free-standing HfO2 slab (parent phase: monoclinic P21/c, orientation: (011), cation layers: 8), 3 O adsorbed as peroxide per 37 Å² cell on each surface by r2SCAN+rVV10 (remark: not checked against measurements) → magnitude of the difference between its faces' vacuum levels 0.01 eV
non-crystalline Ga-Zn oxide of metal composition Ga:Zn = 1:2, O atom (bonded to 3 Zn; to 4 Zn without the defect; 2.43 Å from the defect) at interstitial H (charge -1; as H on metal; nearest metals Zn at 1.6 Å, Zn at 1.7 Å, Ga at 2.5 Å, Zn at 2.9 Å and Zn at 2.9 Å) by r²SCAN (remark: not checked against measurements; a learned potential made the glass; usually not the lowest form at this charge; includes a lasting rearrangement of the glass; without the cell's charged background, about 0.2 eV higher per unit of positive charge; with the core hole its sign may differ) → initial-state O 1s binding-energy shift (relative to its element's mean in the defect-free film) -0.50 eV, initial-state O 1s binding-energy shift (relative to the same atom without the defect) -0.58 eV
aluminum nitride (No. 186), Mg interstitial at a threading edge dislocation, Burgers vector 1/3⟨11-20⟩, line along [0001], glide plane (1-100), core structure: 4 ring, one defect per 10.0 Å of line by r²SCAN → distance from Mg to its nearest atom (at the core, charge 0) 2.02 Å, Löwdin charge of Mg (at the core, charge 0) 1.62 e, distance of its best site from the core's centre (charge 0) 2.5 Å, excess Voronoi volume of its best site in the clean core (charge 0) 9.2 %
H adatom on Si-terminated tetragonal WSi2(112) at an initial O coverage of 12.9 nm⁻², A = 1.24 nm² by rev-vdW-DF2 (remark: the surface itself rearranges; may include a further rebuilding of the surface) → net Bader charge on the adsorbate -0.31 e, work function change on adsorption -0.05 eV, highest harmonic wavenumber of the adsorbate 1820 cm-1
H-terminated InN(000-1) apart from the reaction site, reaction C2H5* + H* → C2H6(g) (recombinative desorption) at two neighbouring top atoms (N-C2H5 and N-H), H on 3 of every 4 surface atoms, 1.30 nm² slab cell by r2SCAN+rVV10 (remark: its electronic state is in doubt) → zero-point correction to the activation barrier -0.28 eV
the gas-phase ion-pair formation e⁻ + Sb(NMe2) → Sb⁻ + NMe2⁺ (rearranged) + e⁻ by r2SCAN-D4//ωB97X-D3(BJ) (remark: not checked against measurements; a ground state's spin is unsure) → thermochemical threshold energy at 0 K 6.69 eV
diamond(111), with one H on each top C atom, after replacing 4.6 H per nm² by Cl, reaction H(surface) + HCl(g) → Cl(surface) + H2(g), cell area 0.88 nm² by rev-vdW-DF2//r2SCAN+rVV10 (remark: r2SCAN+rVV10 missed its lab check on metals) → mean reaction energy (from zero up to this coverage) 0.58 eV, mean reaction energy (from 1.1 per nm² up to this coverage) 0.59 eV
tungsten (No. 229), ordered alloy with magnesium at a site fraction x = 1/16 on the tungsten sublattice, W15Mg (Pm-3m), neutral cell by RPBE → mean lattice constant a (of the host's cell) 3.197 Å
ZrSiO4 (I41/amd), F on O's site next to a vacancy of O, charge -2, spin 1/2, about Cs symmetry, nucleus: O with 1 Si at 1.62 Å and 2 Zr at 2.13 to 2.26 Å, 3.88 Å from the atom with the most spin, mean of 2 alike by PBEsol on HSE06 geometries → isotropic ¹⁷O hyperfine coupling a -11.2 MHz, axial ¹⁷O hyperfine coupling b (A∥ = a + 2b) -1.48 MHz, net spin on the atom (in its Voronoi cell) 0.024 electrons
titanium disilicide (No. 63), substitutional chromium on the titanium site (CrTi) by PBEsol on r2SCAN geometries → magnetic moment of Cr 0.98 μB
tetragonal P4mm KNbO3(001) slab between two Co-terminated CoAl(001) contacts held at the same potential, 16 cation planes thick, ending in NbO2 below and KO above, CsCl-type CoAl strained to fit the film, abrupt single-domain model, polarized toward the top interface, planes counted from the interface that the polarization points away from by r2SCAN+rVV10 (remark: not checked against measurements) → mean cation Bader charge in cation plane 13 2.86 e, mean cation Bader charge in cation plane 14 0.83 e, mean cation Bader charge in cation plane 15 2.80 e, mean cation Bader charge in cation plane 16 0.77 e
trinickel silicide (No. 221), substitutional hafnium on the silicon site (HfSi) by r²SCAN → Bader charge of Hf 1.56 e, magnetic moment of Hf 0.02 μB, relaxation volume 9.0 Å³, shortest Hf-Ni distance 2.54 Å